Q: What does LDA give for a sheet of AlN in P-6m2 (4 layers) (remark: doubtful)?
A: The ionization energy is 5.85 eV.
In experiments on AlN (P63mc), the ionisation energy is 9.5 eV (air-exposed epitaxial film, unchanged after sputter and anneal, synchrotron ARUPS).

Q: What does LDA give for a (100)-oriented CSi$_5$ surface in I$\bar{4}$m2 (7.1 Å film with H-terminated surfaces)?
A: The ionization energy is 4.07 eV.

Task: estimate the PBE+D3(BJ) result for a (100)-oriented S$_2$Se$_2$TeZn$_5$ surface in I$\bar{4}$m2 (6.1 Å slab).
Answer: ionization energy 5.22 eV

Task: estimate the LDA result for a (0001)-oriented InO$_3$Sc surface in R$\bar{3}$ (14.2 Å slab).
Answer: ionization energy 6.52 eV

Q: What does SCAN give for a (11$\bar{2}$0)-oriented PbS$_2$Sn surface in R$\bar{3}$m (8.4 Å slab)?
A: The ionization energy is 4.73 eV.

Task: estimate the MS2 result for a two-dimensional structure of 1T-hafnium disulphide (5L).
Answer: ionization energy 6.47 eV

Q: What does BLYP give for a (11$\bar{2}$0)-oriented MgO$_2$Zn surface in P3m1 (6.5 Å slab)?
A: The ionization energy is 5.56 eV.

Q: What does PBE give for a (11$\bar{2}$0)-oriented yttrium orthoaluminate surface in R$\bar{3}$c (5.3 Å slab)?
A: The ionization energy is 6.47 eV.

Task: estimate the PBE result for a (100)-oriented perovskite O$_3$TiY surface in Pnma (5.7 Å slab).
Answer: ionization energy 3.32 eV

Task: estimate the PBEsol result for a two-dimensional structure of Ge$_3$H (fluorine replacing the outermost hydrogen).
Answer: ionization energy 7.08 eV

Task: estimate the PBE result for a (110)-oriented tin(IV) sulfide surface in I$\bar{4}$2d (6.1 Å slab).
Answer: ionization energy 6.47 eV
Measurements on SnS2 (P-3m1) find an ionisation energy of 6.44 eV (single crystal, 300 K, slight surface contamination, possible band bending, XPS).

Q: What does HSE06 give for the (11-20) surface of Al4AsSb3 in R3m (10.7 Å film)?
A: The ionization energy is 5.37 eV.